Computed values

* Ca₄NiO₆ [R3̄c], cobalt on the nickel site, 1 out of 4: r2SCAN cell parameter a 9.094 Å, c-axis length 11.07 Å, mean dopant-site bond length (CN = 6) 1.912 Å, relative variation of the volume per atom -0.039 %
* ScPd3Au3 [R-3]: r2SCAN cell parameter a 7.548 Å, c-axis length 14.12 Å, ρ_calc 13.66 g/cm³, average nearest-neighbor distance 2.775 Å, minimum interatomic distance 2.750 Å
* Tc2P3 [C2/m], (100) surface, 20.4 Å film: vdW-DF2 (remark: doubtful: it includes the strain energy of another functional's geometry) surface energy 0.8 J m⁻²
* AuCuPtTi [I4̄m2]: WC mean magnitude of the group velocity on the Fermi surface 1.561 10⁵ m/s
* In₂Sn₅ (010) surface [Immm], 11.2 Å slab: HSE06 (remark: doubtful: it includes the strain energy of another functional's geometry) surface energy 0.3 J m⁻²
* Bi₂CaS₄ [R3̄m]: r2SCAN (remark: doubtful: it includes the strain energy of another functional's geometry) ΔHf -1.0 eV/atom
* BrHIY [P6₃mc], isolated sheet, 4L: LDA computed electronic band gap 2.7 eV
* LiNbO3-type GeO₃Zn, niobium on the germanium site, 1 out of 8: HSE06 computed maximum gap around the Fermi energy 3.295 eV, computed E_gap (HOMO-LUMO) 0.567 eV, total magnetic moment per cell 1 μB, largest local magnetic moment (spin contribution) 0.761 μB
* Hf₂O₇PbZr [P2₁/m]: r2SCAN computed electronic band gap 3.6 eV
* Pd4NiPt [P1]: r2SCAN atomic volume 15 Å³ per atom
* Fe2Pt, (001) film, about 11 Å thick: PBEsol density of states N(E) averaged over approximately EF ± 0.2 eV 1.078 states/eV per atom, near-EF spin polarization -46.79 %, largest local magnetic moment (spin contribution) 2.925 μB
* Ga3Al5N7P [P3m1], Si substituting for Al (site 2 of 5), 1 in 15: r2SCAN computed E_gap (HOMO-LUMO) 0.000 eV
* GeO₈Sn₃ [Immm], neutral lithium interstitial, 24-atom host supercell, chemical potentials taken from the elemental phases: SevenNet-0+D3(BJ) (machine-learned potential) formation energy -1.0 eV
* rock-salt CaO [Fm-3m], H substituting for O, 1 in 27: r2SCAN cell parameter a 4.798 Å, mean dopant-site bond length (CN = 6) 2.497 Å, relative variation of the volume per atom 0.211 %
* Cr₃Mn₂O₁₆VW₂ [Imm2]: PBEsol (remark: not the ground state) ΔHf -2.1 eV/atom
* Ti3Ga2N [P4132], S substituting for N, 1 in 4: PBEsol density of states N(E) averaged over approximately EF ± 0.4 eV 0.627 states/eV per atom
* GeRh₂SiSr₂ [P4mm], potassium on the strontium site (next to 4 Rh and 4 Si), 1 out of 8: PBEsol+U density of states N(E) averaged over approximately EF ± 0.4 eV 0.530 states/eV per atom
* Al₂Y₃Zn (101̄0) surface [P3̄m1], 4.4 Å slab: r2SCAN average nearest-neighbor distance 2.963 Å, slab thickness between the outermost nuclei 3.011 Å, minimum interatomic distance 2.888 Å
* BiHf₂NaO₆ [C2/m], vanadium on the hafnium site, 1 out of 6: HISS (remark: doubtful: differences from other cells or methods may come from unequal k-meshes, smearings or other settings) largest local magnetic moment (spin contribution) 0.792 μB
* AlInZr₂ [I4̄m2]: PET-OMat-S (machine-learned potential) C44 36.17 GPa, polycrystalline Poisson's ratio ν (Hill average) 0.293
* HgS₂Zn [P4̄m2], gallium on the mercury site, 1 out of 8: r2SCAN cell parameter a 3.972 Å, c-axis length 5.701 Å, mean dopant-site bond length (CN = 4) 2.325 Å, relative variation of the volume per atom -0.325 %
* SrCu2SiS4 [I-42m], (100) surface, 15.3 Å film: PET-OMAD-S (machine-learned potential) surface energy 0.4 J m⁻²
* CaGe₂P₂ [R3̄m], tin on the germanium site, 1 out of 14: PET-OMat-S (machine-learned potential) (remark: doubtful: it includes the strain energy of another functional's geometry) ΔE_sub -0.1 eV
* BeHg2S3 [Cmc21]: PBEsol ΔHf -0.5 eV/atom
* Ag2RhCl6 [R-3], neutral Rh-on-Ag antisite, 36-atom cell, from the pure elements: r2SCAN+D3(BJ) formation energy -1.3 eV
* AlCu₃Te₄ [I4̄2m]: r2SCAN+SOC density of states N(E) averaged over approximately EF ± 0.4 eV 0.540 states/eV per atom
* CoO₆Pt₂, film with its surfaces parallel to the (101̄0) planes, approximately 13 Å thick, indexed in the unit cell of the ordered structure: BEEF-vdW electron work function 6.2 eV
* AsP [P3m1], neutral oxygen interstitial, calculated in a cell of 36 atoms: r2SCAN+D3(BJ) density of states N(E) averaged over approximately EF ± 0.4 eV 0.174 states/eV per atom
* AsGa₂P [P2₁/m]: LDA computed electronic band gap 0.4 eV [measured: GaP0.5As0.5 (alloy, F-43m): band gap 2.05 eV]
* C₆Hf₅Ta (010) surface [C2/m], 14.6 Å slab: PBEsol surface energy 3.8 J m⁻²
* TaVW₄ [P4/mmm]: PBEsol C33 475.0 GPa, C44 111.8 GPa, polycrystalline Poisson's ratio ν (Hill average) 0.305, vL (polycrystal) 5.108 km s⁻¹, aggregate shear-wave velocity VS 2.706 km s⁻¹, elastic-constant Debye temperature TD 361.4 K
* Ir2NiGe4 [C2/m], (110) surface, 10.1 Å film: PBEsol density of states N(E) averaged over approximately EF ± 0.2 eV 0.491 states/eV per atom